First-principles data

Task: estimate the vdW-DF2 result for a neutral Cu vacancy in Ba3Pt7Cu2 (No. 166) (pure-element reservoirs, 36-atom supercell) (remark: doubtful: it includes the strain energy of another functional's geometry).
Answer: formation energy -0.13 eV

Task: estimate the TM result for a neutral At-on-Zn antisite in ZnAt2 (No. 122) (in the zinc-rich limit, using a cell of 30 atoms) (remark: doubtful: it includes the strain energy of another functional's geometry).
Answer: formation energy 3.09 eV

Task: estimate the DFT (PBEsol) result for a neutral Zr vacancy in Zr2WSi2 (No. 127) (pure-element reservoirs, 30-atom supercell).
Answer: formation energy 4.67 eV

Task: estimate the AM05 result for a neutral Y-on-In antisite in Y3Pd2In3 (No. 157) (pure-element reservoirs, 24-atom supercell) (remark: doubtful: it includes the strain energy of another functional's geometry).
Answer: formation energy 0.72 eV

Q: What does hybrid DFT (HSE06) give for a neutral Mg vacancy in BaMg2AuZn (No. 107) (pure-element reservoirs, 25-atom supercell) (remark: doubtful: it includes the strain energy of another functional's geometry)?
A: The formation energy is 1.02 eV.

Task: estimate the r²SCAN+rVV10 result for a neutral Bi interstitial in Y4Sb3Bi (Pm-3m) (32-atom cell, from the pure elements).
Answer: formation energy 4.68 eV

Q: What does rVV10 give for a neutral S vacancy (site 1 of 2) in TeS (P212121) (32-atom cell, S-rich)?
A: The formation energy is 0.47 eV.

Q: What does DFT (PBEsol) give for a neutral S self-interstitial in Hf3TiS2Se6 (No. 156) (pure-element reservoirs, 48-atom supercell) (remark: doubtful: it includes the strain energy of another functional's geometry)?
A: The formation energy is 2.13 eV.

Q: What does DFT (r2SCAN) give for a neutral Sn vacancy in CdSn2Te3 (No. 139) (pure-element reservoirs, 30-atom supercell)?
A: The formation energy is 0.23 eV.

Q: What does hybrid DFT (HSE06) give for a neutral Ti vacancy in Ti3In (No. 223) (in the indium-rich limit, using a cell of 32 atoms) (remark: doubtful: it includes the strain energy of another functional's geometry)?
A: The formation energy is 1.80 eV.

Q: What does DFT (PBEsol) give for a neutral O vacancy (site 1 of 2) in K2PbCr2O8 (No. 166) (pure-element reservoirs, 26-atom supercell) (remark: doubtful: the cell's symmetry or starting geometry may have kept it from a lower structure)?
A: The formation energy is 4.09 eV.

Q: What does DFT (PBEsol) give for a neutral N vacancy in Ti2GeN (R-3m) (28-atom cell, from the pure elements)?
A: The formation energy is 4.30 eV.

Task: estimate the DFT (r2SCAN) result for a neutral Au vacancy (site 1 of 2) in Ba6IrPtAu2 (No. 146) (pure-element reservoirs, 30-atom supercell).
Answer: formation energy 1.18 eV

Q: What does hybrid DFT (HSE06) give for a neutral Sb-on-As antisite (site 2 of 4) in Ga8PAs4Sb3 (No. 8) (pure-element reservoirs, 32-atom supercell)?
A: The formation energy is 0.49 eV.

Task: estimate the DFT (PBEsol) result for a neutral Ge vacancy (next to 2 C) in Ge3C2 (No. 44) (in the germanium-rich limit, using a cell of 30 atoms) (remark: doubtful: it relaxed to a cell whose proportions differ from the given one's by over 8%).
Answer: formation energy 0.65 eV

Task: estimate the DFT (LDA) result for a neutral Sr vacancy in Sr2Pt3Sn (No. 166) (pure-element reservoirs, 24-atom supercell) (remark: doubtful: it includes the strain energy of another functional's geometry).
Answer: formation energy 2.09 eV

Task: estimate the DFT (r2SCAN) result for a neutral Au vacancy in Heusler ZrAu2In (pure-element reservoirs, 32-atom supercell).
Answer: formation energy 0.69 eV

Q: What does r²SCAN+D3(BJ) give for a neutral W vacancy in NbWS3Se (No. 6) (pure-element reservoirs, 36-atom supercell)?
A: The formation energy is 5.55 eV.

Q: What does r²SCAN+D3(BJ) give for a neutral S-on-Mo antisite (next to 4 S and 2 Se) in MoVS2Se2 (No. 6) (pure-element reservoirs, 24-atom supercell)?
A: The formation energy is 5.78 eV.

Task: estimate the DFT (PBEsol) result for a neutral Se vacancy in Cs2SeF2Cl4 (I4/mmm) (36-atom cell, from the pure elements).
Answer: formation energy 7.67 eV

Q: What does OFR2 give for a neutral V interstitial in Zr3Ti3V4Si6 (Amm2) (32-atom cell, from the pure elements) (remark: doubtful: it includes the strain energy of another functional's geometry)?
A: The formation energy is 2.28 eV.

Q: What does PET-OMat-S (machine-learned potential) give for a neutral Zn self-interstitial in Mg3Y3Ir2Zn (No. 157) (pure-element reservoirs, 27-atom supercell)?
A: The formation energy is 1.75 eV.

Task: estimate the hybrid DFT (HSE06) result for a neutral K self-interstitial in KMnF4 (No. 14) (pure-element reservoirs, 24-atom supercell) (remark: doubtful: it includes the strain energy of another functional's geometry).
Answer: formation energy -0.18 eV

Q: What does DFT (r2SCAN) give for a neutral Sb vacancy (site 2 of 2) in Ga6P3AsSb2 (No. 156) (pure-element reservoirs, 36-atom supercell) (remark: doubtful)?
A: The formation energy is 2.21 eV.